r2SCAN+rVV10 predicts that the neutral point defect Vac_O in Cs5As3O10 (P4_12_12) (O-rich conditions) has an E_f of 2.0 eV.
r2SCAN+U predicts that a neutral Ti vacancy in Ca14Ti13O38H3(OH) (Pm) (Ti-rich) has an E_f of 2.3 eV.
r2SCAN meta-GGA predicts that the neutral point defect Vac_Se in Mg11As4Se5 (I-4m2) (Se-rich conditions) has an E_f of 4.6 eV.
r2SCAN+U predicts that a neutral Mn vacancy in Ca27Mn4SnO32 (Cmmm) (Mn-rich) has an E_f of 0.3 eV.